DFT results

compound & symmetry & case & functional & density of states within about 0.2 eV of the Fermi level [states/eV per atom] \\
\hline
La2Cu6P3 & P-62m & (10-10) surface, 18.5 Å film & r²SCAN+SOC & 0.379 \\
WC-type tantalum mononitride & - & (112̄0)-oriented surface, 5.9 Å slab & optB88-vdW & 0.577 \\